Simulation summary

## Ga substituting for As near the interface of Al₂O₃ with As-terminated GaAs(001), 1.5 Å into the GaAs from interface 2, the lower As-terminated (001) face of GaAs against Al2O3, at a site bonded to 1 Al + 1 As + 2 Ga
TASK results
remark: one site in one model; one charge is only metastable; includes a wider rearrangement of the stack; not converged with the cell's size; the same calculation in HSE06 missed its lab check
defect transition level (+2/+1) above EV of GaAs: -0.02 eV